Computed values

Q: What does r2SCAN give for LS2 [Pbcn, No. 60] (temp. 600 K)?
A: The 50% quantile of the κL-weighted phonon frequency distribution for a 100 nm grain size is 103 cm-1 and the 90% quantile of the κL-weighted phonon frequency distribution for a 100 nm grain size is 436 cm-1.

Q: What does HSE06 with spin–orbit coupling give for p-type conduction in calcite-type indium(III) borate [R-3c, No. 167]?
A: The Seebeck coefficient α for a doping density of 1e+18/cm³ at 600 K is 803 μV/K, the Seebeck coefficient α for a doping density of 1e+19/cm³ at 600 K is 605 μV/K, the Seebeck coefficient α for a doping density of 1e+20/cm³ at 600 K is 407 μV/K and the Seebeck coefficient α for a doping density of 1e+21/cm³ at 600 K is 212 μV/K.

Q: What does HSE06 give for p-type conduction in Bi14Mo5O36 [C2, No. 5] (remark: The holes are so heavy that they may hop rather than move in bands, which the calculation assumes)?
A: The Seebeck coefficient α for a doping density of 1e+18/cm³ at 900 K is 838 μV/K, the Seebeck coefficient α for a doping density of 1e+19/cm³ at 900 K is 639 μV/K, the Seebeck coefficient α for a doping density of 1e+20/cm³ at 900 K is 441 μV/K and the Seebeck coefficient α for a doping density of 1e+21/cm³ at 900 K is 243 μV/K.

Task: estimate the r2SCAN result for Y3InO6 [R-3, No. 148] (temp. 600 K).
Answer: a-axis lattice thermal conductivity 6.1 W/m-K, lattice thermal conductivity along the b axis 6.1 W/m-K and lattice thermal conductivity κl in the c direction 5.6 W/m-K